oxygen interstitial (O_i) in amorphous In-Ga oxide with In:Ga = 1:5, at a site where it rests at charge 0 as a peroxide ion, with O bonded to Ga at 1.94 Å, Ga at 1.95 Å, and O bonded to Ga at 1.94 Å / HSE06 (remark: a learned potential made the glass; not checked against measurements, and a related check on crystals missed; a single hole may be bound too weakly; one site in one model; includes a lasting rearrangement of the glass) / effective correlation energy U: -0.99 eV
a Si vacancy near the interface of SiO2 on 4H-SiC(11-20), 2.2 Å into the 4H-SiC from interface 2, at a site bonded to 4 C / HSE06 (remark: one site in one model; the defect moves or rebonds away from this site; includes a wider rearrangement of the stack; this method missed its lab check) / effective correlation energy U (charge +1): 1.31 eV / effective correlation energy U (charge 0): -0.41 eV / effective correlation energy U (charge -1): 1.10 eV
interstitial oxygen in amorphous InGaZnO4, at a site where it rests at charge 0 as a peroxide ion, with O bonded to Ga at 1.86 Å, Ga at 2.25 Å, and O bonded to Zn at 1.92 Å / HSE06 (remark: a learned potential made the glass; not checked against measurements, and a related check on crystals missed; a single hole may be bound too weakly; one site in one model; includes a lasting rearrangement of the glass) / effective correlation energy U: -0.10 eV
O vacancy near the amorphous Al2O3/amorphous SiO2 interface, 3.7 Å from interface 1 in a-Al2O3, coordinated by 3 Al / HISS (remark: one site in one model; includes a wider rearrangement of the stack; not converged with the cell's size; a lower structure may be missing; the same calculation in HSE06 missed its lab check) / effective correlation energy U (charge +1): -1.87 eV
oxygen vacancy near the SiO2/Si(111) interface, 2.5 Å from interface 2 in a-SiO2, coordinated by 2 Si / r2SCAN (remark: one site in one model; a lower state of another sort isn't counted; the same calculation in HSE06 missed its lab check) / effective correlation energy U (charge +1): -3.01 eV